Calculated properties

- tungsten nitride W₂N₃ in P6₃/mmc, double counting: following, bands: r2scan, kelvin: 600: r2SCAN+DMFT at 600 K, paramagnetic theoretical paramagnetic-phase band gap from dynamical mean-field theory 0.0 eV, effective mass enhancement from dynamical mean-field theory 1.03, Sommerfeld coefficient γ per formula unit from DMFT 4.4 mJ/(mol K²), long-time local moment from DMFT 0.00 μ_B, instantaneous on-site magnetic moment m_inst (DMFT) 1.611 μ_B
- scandium iron silicide ScFe₂Si₂ in I4/mmm: PBEsol+DMFT at 600 K with a fixed double counting, paramagnetic theoretical paramagnetic-phase band gap from dynamical mean-field theory 0.0 eV, effective mass enhancement from dynamical mean-field theory 2.66, Sommerfeld coefficient γ per formula unit from DMFT 61.1 mJ/(mol K²), largest single-axis instantaneous local moment from dynamical mean-field theory 2.07 μ_B, maximum persistent local moment μ_loc (one Cartesian component, paramagnetic DMFT) 1.31 μ_B
- intermetallic Hf₂Co₇ in Fmmm, u: 7.9, double counting: fixed, bands: pbesol, kelvin: 600: PBEsol+DMFT at 600 K with U = 7.9 eV and a fixed double counting, paramagnetic theoretical paramagnetic-phase band gap from dynamical mean-field theory 0.0 eV, effective mass enhancement from dynamical mean-field theory 1.96, Sommerfeld coefficient γ per formula unit from DMFT 103.3 mJ/(mol K²), maximum persistent local moment μ_loc (one Cartesian component, paramagnetic DMFT) 0.65 μ_B, largest single-axis instantaneous local moment from dynamical mean-field theory 1.54 μ_B
- titanium tantalum carbide Ti₄TaC₄ in C2/m, double counting: fixed, bands: r2scan, kelvin: 600: r2SCAN+DMFT at 600 K with a fixed double counting, paramagnetic theoretical paramagnetic-phase band gap from dynamical mean-field theory 0.0 eV, effective mass enhancement from dynamical mean-field theory 1.10, Sommerfeld coefficient γ per formula unit from DMFT 7.0 mJ/(mol K²), maximum persistent local moment μ_loc (one Cartesian component, paramagnetic DMFT) 0.05 μ_B, largest single-axis instantaneous local moment from dynamical mean-field theory 1.51 μ_B